formula & space group & case & functional & theoretical least direct gap by G0W0, before the exciton [eV] \\
\hline
Co2Si-type Sr2Ge & - & - & G₀W₀@r²SCAN & 0.92 \\
Sr2Si5N8 & Cc, no. 9 & - & G₀W₀@r²SCAN & 5.47 \\
Hf3SnO8 & P1, no. 1 & gap: G0W0 & G₀W₀@r²SCAN & 5.84 \\
C3H8ON2F & P1, no. 1 & - & G₀W₀@r²SCAN & 8.97 \\
SrCaTi2Ge2O10 & P2_1, no. 4 & - & G₀W₀@r²SCAN & 5.14 \\